Formula & Symmetry & Theory & Result \\
\hline
C5H9NO2 & P212121 & r2SCAN+rVV10 & electron effective mass along b 3.6 m_0; electron effective mass along [100] 5.0 m_0; electron effective mass along c 18 m_0 \\
C$_{12}$H$_{17}$NO$_{7}$ & C2 & r2SCAN+rVV10 & electron effective mass at 22° from the normal to the ab plane 5.1 m_0; electron effective mass along [10$\bar{1}$] 18 m_0; electron effective mass along b 24 m_0 \\
NpSc$_{3}$K$_{3}$Te$_{8}$ & R$\bar{3}$m & r2SCAN+rVV10 & in-plane (ab) electron effective mass 2.4 m_0 \\
WTaSe$_{4}$ & Pm & r2SCAN+rVV10 & electron effective mass perpendicular to the ab plane 0.16 m_0; electron effective mass along [100] 1.5 m_0; electron effective mass along b 1.8 m_0 \\
U$_{2}$RaNa$_{2}$O$_{7}$ & I4/mmm & r2SCAN+U & in-plane (ab) electron effective mass 3.1 m_0 \\
YAgKBr$_{5}$ & C2/c & r2SCAN+rVV10 & electron effective mass at 13° from the normal to the ab plane 0.55 m_0; electron effective mass along b 0.86 m_0; effective electron mass at 13° to the a direction 1.3 m_0 \\
chalcopyrite MgSiP$_{2}$ & I$\bar{4}$2d & r2SCAN & in-plane (ab) electron effective mass 0.35 m_0; electron effective mass along c 0.39 m_0 \\
NpY$_{2}$Li$_{2}$S$_{6}$ & C2/m & r2SCAN & electron effective mass along b 1.9 m_0; electron effective mass along [100] 8.2 m_0 \\
BiSmO$_{2}$Br$_{2}$ & P4mm & r2SCAN+rVV10 & in-plane (ab) electron effective mass 0.26 m_0; electron effective mass along c 0.40 m_0 \\
OsAg$_{3}$Na$_{2}$O$_{6}$ & C2/m & r2SCAN & electron effective mass perpendicular to the ab plane 0.49 m_0; electron effective mass along [100] 1.4 m_0; electron effective mass along b 5.2 m_0 \\
OsNa$_{3}$Cl$_{8}$ & C222 & r2SCAN+rVV10 & electron effective mass along [100] 3.9 m_0; electron effective mass along b 41 m_0 \\
Tl$_{2}$GeTe$_{3}$O$_{12}$ & R$\bar{3}$m & r2SCAN & in-plane (ab) electron effective mass 0.44 m_0; electron effective mass along c 0.38 m_0 \\
IrMgNd$_{2}$O$_{6}$ & P2$_{1}$/c & r2SCAN & electron effective mass along b 4.8 m_0; electron effective mass at 20° from the normal to the ab plane 10 m_0; m$_{e}$* at 15° from [10$\bar{1}$] 28 m_0 \\
C$_{16}$H$_{17}$NO$_{5}$ & P$\bar{1}$ & r2SCAN+rVV10 & electron effective mass along [100] 2.2 m_0; electron effective mass along b 11 m_0 \\
MnGeTeO$_{6}$ & P312 & r2SCAN+U & in-plane (ab) electron effective mass 0.34 m_0; electron effective mass along c 0.46 m_0 \\
C$_{10}$H$_{12}$Br$_{4}$CoN$_{2}$ & P$\bar{1}$ & r2SCAN+rVV10 & effective electron mass at 2° to the a direction 8.2 m_0 \\
PaNa$_{2}$S$_{3}$ & C2/m & r2SCAN & m$_{e}$* at 6° from [101] 4.7 m_0; m$_{e}$* at 6° from [10$\bar{1}$] 13 m_0; electron effective mass along b 19 m_0 \\
Li4NiNbO6 & C2 & r2SCAN+U & electron effective mass along b 2.9 m_0; electron effective mass at 6° from the normal to the ab plane 3.7 m_0; effective electron mass at 6° to the a direction 10 m_0 \\
TiAcCsO$_{4}$ & P2$_{1}$/m & r2SCAN & CB effective mass m$_{e}$* at 2° from the a* direction 0.52 m_0; electron effective mass along b 0.53 m_0; m$_{e}$* at 2° from c 0.80 m_0 \\
CrAsS & Pca2$_{1}$ & r2SCAN & electron effective mass along c 0.92 m_0; electron effective mass along [100] 1.2 m_0; electron effective mass along b 1.3 m_0 \\
BaSr3N2H2 & Cm & r2SCAN & electron effective mass along b 0.85 m_0; m$_{e}$* at 4° from c 1.3 m_0; CB effective mass m$_{e}$* at 4° from the a* direction 3.5 m_0 \\
GaTlOS & Pca2$_{1}$ & r2SCAN+rVV10 & electron effective mass along [100] 0.30 m_0; electron effective mass along c 0.49 m_0; electron effective mass along b 11 m_0 \\
Sn$_{2}$Cs$_{2}$O$_{3}$ & Pnma & r2SCAN+rVV10 & electron effective mass along b 1.0 m_0; electron effective mass along [100] 3.1 m_0; electron effective mass along c 3.2 m_0 \\
Sn$_{2}$TiO$_{6}$ & P4$_{2}$/mnm & r2SCAN & in-plane (ab) electron effective mass 1.8 m_0; electron effective mass along c 0.60 m_0 \\
Cs2CeS2Br2 & I4/mmm & r2SCAN+rVV10 & in-plane (ab) electron effective mass 45 m_0 \\
α-TiNBr & - & r2SCAN+rVV10 & electron effective mass along [100] 0.23 m_0; electron effective mass along b 0.38 m_0 \\
BaBr$_{2}$O$_{6}$ & C2/c & r2SCAN & m$_{e}$* at 7° from c 0.76 m_0; CB effective mass m$_{e}$* at 7° from the a* direction 1.9 m_0; electron effective mass along b 22 m_0 \\
AsCl5 & Pmmn & r2SCAN+rVV10 & electron effective mass along b 0.58 m_0; electron effective mass along [100] 0.70 m_0; electron effective mass along c 3.0 m_0 \\
Bi$_{4}$Sr$_{8}$H$_{2}$O & I4/mmm & r2SCAN+rVV10 & in-plane (ab) electron effective mass 0.62 m_0; electron effective mass along c 1.1 m_0 \\
LiBH3 & C2/m & r2SCAN & electron effective mass perpendicular to the ab plane 0.47 m_0; electron effective mass along b 0.58 m_0; electron effective mass along [100] 1.0 m_0 \\
ZrTiS6 & Pm & r2SCAN+rVV10 & electron effective mass along b 0.44 m_0; effective electron mass at 5° to the a direction 1.8 m_0; electron effective mass at 5° from the normal to the ab plane 5.8 m_0 \\
Rb2Pd3US6 & Fmmm & r2SCAN & electron effective mass along [100] 0.90 m_0; electron effective mass along c 1.2 m_0; electron effective mass along b 33 m_0 \\